Within r²SCAN, CuHfF$_2$ (P$\bar{4}$) (remark: the magnetic order is undecided) is found to have a magnetic moment per atom of 0.01 Bohr magnetons per atom. Within r²SCAN, Mg$_4$VO$_5$ (I4/m) is found to have a shear modulus of 128 GPa and an E of 308 GPa.